First-principles data

compound	system	theory	remark	distance from the O atom to its nearest neighbour, Si (charge -3) [Å]	displacement of the O atom from the lattice site (charge -3) [Å]
alpha-Si3N4	oxygen-for-nitrogen substitution, Wyckoff position 6c, coordinated by 3 Si at an average distance of 1.73 Å	DFT-r2SCAN	this charge state isn't settled	1.84	1.61